Cs2MnCl4Br2 in #139 by RS-DDH -> magnetic moment 0.33 μB per atom
LaCoZn in #187, with the lattice vectors of LaIrZn by LAK (remark: doubtful: the cells may be in different spin or electronic states, so their differences needn't come from the stated change) -> magnetic moment 0.37 μB per atom
MgZrIrMn in #216 by MS2 -> magnetic moment 0.96 μB per atom
Nb2Mn in #140 by r2SCAN -> magnetic moment 0.49 μB per atom
Ru3AgNi2 in #156 by AM05 -> magnetic moment 0.10 μB per atom
Ni8LiCu3 in P-3m1 by r2SCAN -> magnetic moment 0.42 μB per atom
MnCrB2 in #38 by PBEsol -> magnetic moment 0.45 μB per atom
HfMnGe in #189 by optB88-vdW -> magnetic moment 0.82 μB per atom
InNiF6 in #148, under uniaxial strain of +3% in the [0001] direction, other dimensions fixed by PBEsol -> magnetic moment 0.12 μB per atom
BaCu3O4 in Cmmm by sX-LDA (remark: doubtful) -> magnetic moment 0.12 μB per atom
Ba3NiO4 in #167, uniaxial strain ε = +2.4% along [11-20] by r2SCAN -> magnetic moment 0.25 μB per atom
V3Mo3Ni2 in #155 by HSE06 -> magnetic moment 0.38 μB per atom
FeO in P42/mmc, on the lattice of CuO by LDA+U -> magnetic moment 2.00 μB per atom
HfAl2Mn3 in #123, [100], [001] shear strain component = +1.8% by LDA -> magnetic moment 0.90 μB per atom
NiPt3 in #47 by PBEsol -> magnetic moment 0.29 μB per atom
Co4SiGe in #123 by HSE06 (remark: doubtful: the cells may be in different spin or electronic states, so their differences needn't come from the stated change) -> magnetic moment 0.91 μB per atom
nickel(II) perrhenate in #164 by SCAN+rVV10 -> magnetic moment 0.18 μB per atom
Sc2MnNbO7 in #8 by HSE06 -> magnetic moment 0.36 μB per atom
1T-vanadium(IV) selenide, uniaxial strain ε = +2% along [0001] by MGGAC -> magnetic moment 0.36 μB per atom
L21 MnCu2Sb by PBEsol+SOC -> magnetic moment 0.97 μB per atom
Rb2VCl3F in Immm, +0.8% uniaxial strain along [001] by PBEsol (remark: not the ground state) -> magnetic moment 0.43 μB per atom
Ni5Si in #65 by LDA -> magnetic moment 0.00 μB per atom
MgGd3O in Pm-3m by PBEsol (remark: not the ground state) -> magnetic moment 4.35 μB per atom
CoV in #221 by r2SCAN -> magnetic moment 0.98 μB per atom